Calculated properties

[DFT (LDA)] SnSi2Ge (space group Cm, no. 8): mixing energy relative to SnSi3 and SnGe3 in the R3m structure = 12.26 meV atom⁻¹